We ran DD-PBE0 on r2SCAN geometries on an extra Zn atom in amorphous Si2N2O (Fermi level at mid-gap) (remark: not checked against measurements; a learned potential made the glass; no lower charge was tried; the guest binds to a flaw of the glass in some cells) and found that its most stable charge state is 0.00 e.
We ran rev-vdW-DF2//r2SCAN+rVV10 on the reaction H(g) + Cl* → HCl(g) (abstraction by a radical) at a surface Si atom on 4H-SiC(0001) that is otherwise covered with H (a neighbouring Si bears H, 0.98 nm² cell) (remark: r2SCAN+rVV10 missed its lab check on barriers) and found that its activation barrier (from the adsorbed state) is 0.32 eV, its transition-state energy (relative to the separated reactants) is 0.28 eV and its reverse barrier (from the adsorbed products) is 0.32 eV.